Simulation summary

Crystal; Symmetry; Case; Method; Remark; Result
hexagonal La₂O₃; -; platinum-for-lanthanum substitution; r²SCAN with HSE06 band edges; further charges may be stable; "E(+3/+2) - E_VBM 0.67 eV; E_CBM - E(+3/+2) 4.62 eV; E(+2/+1) - E_VBM 1.03 eV; E_CBM - E(+2/+1) 4.25 eV; E(+1/−1) - E_VBM 1.82 eV; E_CBM - E(+1/−1) 3.47 eV"
Ba4CaMg; P4/mmm; (101) surface, ending in Ba over CaMg; r²SCAN; -; work function φ 2.53 eV
Mg₂Ni₃Rh(011̄2) surface; R3̄m, #166; terminated by half a plane of Ni over Mg; r²SCAN; -; scalar surface stress ½ Tr f (positive if tensile) 1.5 N/m
Li2CN2; I4/mmm; V on Li's site; r²SCAN with HSE06 band edges; -; "E(+2/+1) - E_VBM 1.41 eV; E_CBM - E(+2/+1) 3.48 eV; E(+1/0) - E_VBM 3.26 eV; E_CBM - E(+1/0) 1.63 eV; E(0/−1) - E_VBM 3.98 eV; E_CBM - E(0/−1) 0.91 eV"